Calculations on the band of the Ge-H stretch of GeH bonded to three Ge (one mode per cell) at the reacting site after the step Si2H6(g) → Si2H5* + H* (at neighbouring atoms of two dimers in one row (bare Ge and bare Ge)) on clean Ge(001)-2×1 (2.6 nm² cell) with PBEsol (remark: not checked against measurements; the product may have lower forms) yield an out-of-plane IR intensity per cell of 18 km/mol.
Calculations on a Sn substitutional on Pb in orthorhombic lead(II) zirconate (PbZrO$_3$) (space group Pbam) (on the 4g site with 4 O neighbours at a mean 2.50 Å) with r2SCAN yield a Bader charge on Sn for defect charge state q = +2 of 2.39 e, a Bader charge on Sn for defect charge state q = 0 of 1.39 e and a Bader charge on Sn for defect charge state q = -2 of 1.22 e.
Calculations on a free pair of neutral oxygen and bismuth atoms (lowest electronic state found) with scalar-relativistic r2SCAN yield an excitation energy from the lowest to the next electron configuration found at 0.2 Å of 0.69 eV, an excitation energy from the lowest to the next electron configuration found at 0.25 Å of 0.70 eV, an excitation energy from the lowest to the next electron configuration found at 0.3 Å of 0.85 eV, an excitation energy from the lowest to the next electron configuration found at 0.7 Å of 0.22 eV, an excitation energy from the lowest to the next electron configuration found at 0.8 Å of 0.61 eV and an excitation energy from the lowest to the next electron configuration found at 0.9 Å of 0.23 eV.
Calculations on a free-standing (111) nanofilm (thickness 0.51 nm) of cubic cobalt monosilicide (CoSi) (space group P2$_1$3) (8 atomic layers, unlike faces with the top one Co-terminated and cut 0.71 Å above the next Si layer) with RPBE on rescaled r2SCAN geometries (remark: a lower magnetic state may have been missed; functionals differ widely on its moments) yield a maximum magnetic moment per atomic site of 0.84 μ_B, a lowest site magnetic moment (largest moment taken as positive) of -0.23 μ_B and a sum of local magnetic moments per 16-atom cell of 4.79 μ_B.